DFT results

Q: What does rev-vdW-DF2 give for Al(CH3)2Cl on Al-terminated RuAl(100) with 6.5 preadsorbed CH3 per nm² (1.07 nm² cell) (remark: an adsorbed state may be short-lived)?
A: The intra-adsorbate Al–C bond length is 1.96 angstrom and the intra-adsorbate Al–Cl bond length is 2.15 angstrom.